According to hybrid DFT (HSE06), orthorhombic N2 Sc4 Te3 (Pnma) (uniaxially strained by +3% along [100]) has a computed minimum direct energy gap of 1.679 eV, a strain energy E<sub>s</sub> of 5.498 meV per atom and a uniaxial stress (tension positive) of 2.563 GPa.
At the revTPSS level, monoclinic Al1 Ge2 O7 Sc1 (C2) shows a CBM effective mass of 0.41 mₑ.
At the SOGGA11 level, tetragonal Mg1 Zn1 Zr1 (P4/nmm) shows an atomic volume of 21 Å³ per atom.
According to DFT (r2SCAN), tetragonal Na3 O4 Ta1 (I-42m) has an atomic volume of 16 Å³ per atom.
At the MVS level, tetragonal Ba2 Co1 O6 Os1 (P4/mmm) (P4/mmm configuration, 67% heteroatomic pairs) shows a magnetic moment per atom of 0.6 μB per atom.
At the DFT (PBEsol) level, YAuSnS3 (Cmcm) (+0.75% biaxial strain in the (001) plane) shows a CBM effective mass of 0.36 mₑ.
According to optB86b-vdW, orthorhombic Pu1 Ru2 Si2 (Fmmm) (remark: not the ground state) has a magnetic moment per atom of 0.0 μB per atom.
According to DFT (PBEsol), rhombohedral Cd1 F6 Mo1 (R-3) (biaxial ε<sub>∥</sub> = -0.8%, (0001) plane) has an atomic volume of 15 Å³ per atom.
According to r²SCANh, triclinic Ca2 Se3 (P-1) (lattice fixed to that of Ba<sub>2</sub>Se<sub>3</sub>) has a computed band gap E<sub>g</sub> of 1.6 eV.
According to DFT-LDA, cubic Cr1 Zn12 (Im-3) (lattice fixed to that of CrAl<sub>12</sub>) has a magnetic moment per atom of 0.2 μB per atom.
According to r²SCAN+rVV10, trigonal Hf1 S3 Te1 V1 (P3m1) (biaxial ε<sub>∥</sub> = +1.5%, (0001) plane) has a magnetic moment per atom of 0.2 μB per atom.
According to MACE-MPA-0 (machine-learned potential), tetragonal Ag3 Au1 La4 (P4/mmm) (at a pressure of 1 GPa) has an atomic volume of 27 Å³ per atom.
At the rev-vdW-DF2 level, trigonal Hf1 Mo2 S8 (P-3m1) (remark: doubtful: it relaxed to a cell whose proportions differ from the given one's by over 8%) shows a formation energy from the elements of -0.6 eV per atom.
At the hybrid DFT (HSE06) level, hexagonal Nb1 Ni6 V1 (P-6m2) (remark: doubtful: it includes the strain energy of another functional's geometry) shows a formation energy from the elements of -0.1 eV per atom.
According to PET-OMat-S (machine-learned potential), tetragonal Ba2 O6 Ru1 Ti1 (P4/mmm) (P4/mmm configuration, 33% heteroatomic pairs) has an energy relative to the ordered Fm-3m structure of 18.62 meV per atom.
According to MACE-MPA-0 (machine-learned potential), Zr2MnCu (Immm) (+3% biaxial strain in the (001) plane) has an atomic volume of 18 Å³ per atom.